Computed values

Task: estimate the rev-vdW-DF2 result for the (110) surface of ordered Ba₀.₅Sr₀.₅Te (space group P4/mmm) (13.6-Å-thick slab).
Answer: calculated smallest direct gap 1.700 eV

Q: What does GGA-PBEsol give for the (101̄1) surface of BaCa₂P₂ (space group P3̄m1) (3.6-Å-thick slab)?
A: The calculated smallest direct gap is 1.611 eV.

Task: estimate the HSE06+D3 result for a freestanding sheet of HfPt₃Se₈ (space group C2/m) (1-layer-thick film).
Answer: calculated smallest direct gap 1.554 eV

Task: estimate the HSE12s result for Sr₆SeTe₅ (space group C2/m).
Answer: calculated smallest direct gap 3.055 eV and orientationally averaged effective hole mass (harmonic average) 0.381 m0